Simulation summary

At the r2SCAN+SOC level, tetragonal Sr$_{2}$Ca$_{2}$Ru$_{4}$SiGe$_{3}$ (I4mm) (+1.6% biaxial strain in the (001) plane) shows a density of states N(E) averaged over approximately E$_{F}$ ± 0.4 eV of 0.371 states/eV per atom, a total energy per atom referenced to zero strain of 5.978 meV per atom and a mean in-plane stress σ$_{∥}$ (positive = tensile) of 2.624 GPa.
According to DFT-r2SCAN, tetragonal CuRh$_{3}$ (I4/mmm) (on the lattice of IrRh3) has a ρ(300 K) of 14.6 μΩ-cm.
At the DFT-HSE06 level, tetragonal MoWFe$_{6}$Si$_{4}$ (I4/mmm) shows a theoretical energy band gap of 0.00 eV.
At the DFT-PBEsol level, orthorhombic KScHf$_{2}$O$_{6}$ (Imm2) (remark: without LO-TO splitting) shows an ω$_{max}$(Γ) of 802 cm^-1.
According to DFT-r2SCAN, AlSe (Fm-3m) has a crystallographic density D$_{x}$ of 4.375 g/cc, a ⟨d$_{NN}$⟩ of 2.719 Å, a unit-cell parameter a of 5.439 Å and a mean distance between the aluminum site and the 6 closest atoms of 2.719 Å.
According to PET-OMat-S (machine-learned potential), orthorhombic SrAl$_{2}$Se$_{4}$ (Cccm) has an average lattice thermal conductivity at 300 K of 1.818 W/(m K) and an orientation-averaged phonon thermal conductivity at 300 K for isotopically pure material of 1.848 W/(m K).
At the MACE-MPA-0 (machine-learned potential) level, BaZnNiGa (R3m) shows a C$_{44}$ of 6.16 GPa and a polycrystalline Poisson's ratio ν (Hill average) of 0.353.
At the DFT-PBEsol level, rhombohedral ordered K$_{1.5}$Li$_{1.5}$P (R-3m) shows a volume per atom of 25.9 Å³/atom.
According to PET-OMAD-S (machine-learned potential), Co2NiCu3Sn6 (R-3) has a volume per atom of 17.3 Å³/atom.
According to vdW-DF-cx, tetragonal GaCoLa2Sb (P4/mmm) has a density of states N(E) averaged over approximately E$_{F}$ ± 0.2 eV of 0.503 states/eV per atom.
At the DFT-HSE06 level, orthorhombic NaO$_{3}$ (sodium ozonide) (Imm2) (remark: without LO-TO splitting) shows an ω$_{max}$(Γ) of 1151 cm^-1.
At the DFT-r2SCAN level, rhombohedral B$_{4}$PNSb$_{2}$ (R3m) (remark: without LO-TO splitting) shows an ω$_{max}$(Γ) of 962 cm^-1.
At the DFT-HSE06 level, hexagonal CaCu$_{2}$Ga$_{3}$ (P6/mmm) shows a density of states N(E) averaged over approximately E$_{F}$ ± 0.2 eV of 0.247 states/eV per atom.
At the SCAN level, monoclinic WNi$_{2}$Pt$_{2}$ (C2/m) (remark: doubtful: it includes the strain energy of another functional's geometry) shows an enthalpy of mixing ΔH$_{mix}$ from the I4/m end members WNi$_{4}$ and WPt$_{4}$ of -87.85 meV per atom.
According to DFT-r2SCAN, cubic K2RbP (Fm-3m) (remark: doubtful) has a directionally averaged hole effective mass (harmonic mean) of 1.163 m₀.
According to WC, orthorhombic In$_{2}$GaBSb$_{4}$ (Pmm2) has a density of states N(E) averaged over approximately E$_{F}$ ± 0.2 eV of 0.053 states/eV per atom.